Computed values

We ran r²SCAN on a Zn atom (neighbours O at 1.97, 1.98, 1.99 and 2.01 Å; nearest metal Ga at 2.83 Å; 5.25 Å from the defect) at an O vacancy holding one H (charge 0; as H on metal; the missing O was bonded to 4 Zn; nearest metals Zn at 1.5 Å, Zn at 2.3 Å, Zn at 2.9 Å, Zn at 3.1 Å and Zn at 3.2 Å) in amorphous InGaZnO_x (In/Ga/Zn molar ratio 1/1/4) (remark: not checked against measurements; a learned potential made the glass; it may ionize in a larger cell; the isotropic part lacks core polarization; this form is never the stable one in HSE06) and found that its isotropic ⁶⁷Zn hyperfine coupling is 29.2 MHz, its principal ⁶⁷Zn hyperfine value (smallest in size) is 28.5 MHz, its principal ⁶⁷Zn hyperfine value (middle in size) is 28.6 MHz and its principal ⁶⁷Zn hyperfine value (largest in size) is 30.4 MHz.

We ran LAK on r2SCAN geometries on a Zn atom (neighbours O at 1.94, 1.98 and 2.06 Å; H at 1.72 and 1.74 Å; nearest metal Zn at 2.71 Å; 1.72 Å from the defect) at an O vacancy holding two H (charge +1; as two H on metals; the missing O was bonded to 1 Ga and 3 Zn; nearest metals Zn at 1.8 Å, Zn at 1.9 Å, Zn at 2.6 Å, Ga at 3.1 Å and In at 3.4 Å) in a-InGaZnO<sub>4</sub> (remark: a learned potential made the glass; the structure isn't a minimum in HSE06; the isotropic part lacks core polarization; this form is never the stable one in HSE06) and found that its isotropic ⁶⁷Zn hyperfine coupling is -50.3 MHz, its principal ⁶⁷Zn hyperfine value (smallest in size) is -30.8 MHz, its principal ⁶⁷Zn hyperfine value (middle in size) is -56.8 MHz and its principal ⁶⁷Zn hyperfine value (largest in size) is -63.4 MHz.

When a Zn atom (neighbours O at 1.93, 1.98, 2.01, 2.22 and 2.37 Å; nearest metal Zn at 3.03 Å; 3.54 Å from the defect) at interstitial H (charge 0; as H on metal; nearest metals Zn at 1.6 Å, Zn at 1.8 Å, Zn at 2.4 Å, Zn at 3.2 Å and Zn at 3.3 Å) in amorphous InGaZnO_x (In/Ga/Zn molar ratio 5/1/6) is calculated with r²SCAN (remark: a learned potential made the glass; the structure isn't a minimum in HSE06; the isotropic part lacks core polarization; this form is never the stable one in HSE06), the isotropic ⁶⁷Zn hyperfine coupling is -10.1 MHz, the principal ⁶⁷Zn hyperfine value (smallest in size) is -7.9 MHz, the principal ⁶⁷Zn hyperfine value (middle in size) is -10.2 MHz and the principal ⁶⁷Zn hyperfine value (largest in size) is -12.3 MHz.

When the metal with the most spin at interstitial H (charge 0; with a neutral H atom or a hole on O) in amorphous In-Ga-Zn oxide (In:Ga:Zn = 1:3:2) is calculated with HSE06 on r2SCAN geometries (remark: a learned potential made the glass; the isotropic part lacks core polarization; such forms are almost never the stable ones; most sites ionize in HSE06), the isotropic ⁶⁷Zn hyperfine coupling (mean over 8 sites where that is Zn) is -24.0 MHz, the isotropic ⁶⁷Zn hyperfine coupling (lowest of 8 sites where that is Zn) is -54.0 MHz, the isotropic ⁶⁷Zn hyperfine coupling (highest of 8 sites where that is Zn) is 25.0 MHz and the scatter (1σ) of the isotropic ⁶⁷Zn hyperfine coupling (over 8 sites where that is Zn) is 27 MHz.

We ran HSE06 on r2SCAN geometries on a Zn atom (neighbours O at 1.98, 2.03, 2.05, 2.12 and 2.27 Å; H at 1.72 Å; nearest metal Zn at 2.73 Å; 1.72 Å from the defect) at interstitial H (charge 0; as H on metal; nearest metals Zn at 1.7 Å, Ga at 1.9 Å, Ga at 2.7 Å, Zn at 2.9 Å and Ga at 2.9 Å) in Ga-Zn-O in the amorphous phase (Ga:Zn at. ratio 1:2) (remark: a learned potential made the glass; the structure isn't a minimum in HSE06; the isotropic part lacks core polarization; this form is never the stable one in HSE06) and found that its isotropic ⁶⁷Zn hyperfine coupling is -34.5 MHz, its principal ⁶⁷Zn hyperfine value (smallest in size) is -19.1 MHz, its principal ⁶⁷Zn hyperfine value (middle in size) is -37.3 MHz and its principal ⁶⁷Zn hyperfine value (largest in size) is -47.2 MHz.

When a Zn atom (neighbours O at 1.94, 1.94, 2.02 and 2.27 Å; nearest metal Ga at 3.01 Å; 4.87 Å from the defect) at an O vacancy (charge +1; the missing O was bonded to 1 Ga and 2 Zn; nearest metals Zn at 1.6 Å, Ga at 1.8 Å, Zn at 2.4 Å, Zn at 2.6 Å and Ga at 2.8 Å) in amorphous In-Ga-Zn oxide (In:Ga:Zn = 1:3:6) is calculated with HSE06 on r2SCAN geometries (remark: not checked against measurements; a learned potential made the glass; the isotropic part lacks core polarization; this form is never the stable one in HSE06), the isotropic ⁶⁷Zn hyperfine coupling is 7.5 MHz, the principal ⁶⁷Zn hyperfine value (smallest in size) is 6.6 MHz, the principal ⁶⁷Zn hyperfine value (middle in size) is 7.3 MHz and the principal ⁶⁷Zn hyperfine value (largest in size) is 8.7 MHz.

When a Zn atom (neighbours O at 1.90, 1.93, 1.99 and 2.00 Å; nearest metal Zn at 2.74 Å; 4.1 Å from the defect) at an O vacancy holding one H (charge 0; as H on metal; the missing O was bonded to 1 Ga and 3 Zn; nearest metals Ga at 1.7 Å, Zn at 2.0 Å, Zn at 2.0 Å, Zn at 2.2 Å and Zn at 3.1 Å) in Ga-Zn-O in the amorphous phase (Ga:Zn at. ratio 1:5) is calculated with r²SCAN (remark: not checked against measurements; a learned potential made the glass; the isotropic part lacks core polarization; this form is never the stable one in HSE06), the isotropic ⁶⁷Zn hyperfine coupling is 11.9 MHz, the principal ⁶⁷Zn hyperfine value (smallest in size) is 11.0 MHz, the principal ⁶⁷Zn hyperfine value (middle in size) is 11.3 MHz and the principal ⁶⁷Zn hyperfine value (largest in size) is 13.2 MHz.

When a Zn atom (neighbours O at 1.90, 1.96 and 1.96 Å; nearest metal Zn at 2.69 Å; 2.03 Å from the defect) at an O vacancy (charge +1; the missing O was bonded to 4 Zn; nearest metals Zn at 1.8 Å, Zn at 1.9 Å, Zn at 2.0 Å, Zn at 2.5 Å and Zn at 3.2 Å) in In-Zn-O in the amorphous phase (In:Zn at. ratio 1:5) is calculated with HSE06 on r2SCAN geometries (remark: not checked against measurements; a learned potential made the glass; the isotropic part lacks core polarization; this form is never the stable one in HSE06), the isotropic ⁶⁷Zn hyperfine coupling is 102 MHz, the principal ⁶⁷Zn hyperfine value (smallest in size) is 94.0 MHz, the principal ⁶⁷Zn hyperfine value (middle in size) is 97.0 MHz and the principal ⁶⁷Zn hyperfine value (largest in size) is 115 MHz.